| formula | space group | method | remark | bulk-to-shear modulus ratio | longitudinal acoustic velocity [km s⁻¹] | transverse acoustic velocity [km s⁻¹] | average speed of sound [km s⁻¹] | θD [K] | minimal lattice thermal conductivity (k_min) [W/m·K] |
|---|---|---|---|---|---|---|---|---|---|
| SbS2 | #12 | r2SCAN+rVV10 | - | 1.60 | 3.75 | 2.19 | 2.43 | 253 | 0.56 |
| ZrCoRhIn intermetallic | #216 | DFT-r2SCAN | metallic, and in good metals electrons carry most of the heat | 2.20 | 5.25 | 2.79 | 3.12 | 366 | 0.93 |
| strontium scandium platinum arsenide Sr2ScPt3As4 | #115 | DFT-r2SCAN | metallic, and in good metals electrons carry most of the heat | 2.79 | 4.03 | 1.98 | 2.23 | 241 | 0.59 |
| MgPd14Bi intermetallic | #123 | DFT-r2SCAN | metallic, and in good metals electrons carry most of the heat | 4.05 | 4.35 | 1.87 | 2.12 | 253 | 0.72 |
| Ba2RhBi6 intermetallic | #164 | r2SCAN+rVV10 | metallic, and in good metals electrons carry most of the heat | 3.94 | 2.55 | 1.11 | 1.25 | 118 | 0.27 |
| RbGaSi3O8 | P-1 | DFT-r2SCAN | - | 2.07 | 5.39 | 2.92 | 3.26 | 396 | 1.0 |
| barium strontium magnesium arsenide BaSrMgAs2 | #36 | r2SCAN+rVV10 | - | 1.57 | 4.18 | 2.45 | 2.72 | 260 | 0.52 |
| La3IrPt2Sn3 intermetallic | #189 | DFT-r2SCAN | metallic, and in good metals electrons carry most of the heat | 2.12 | 4.02 | 2.17 | 2.42 | 251 | 0.56 |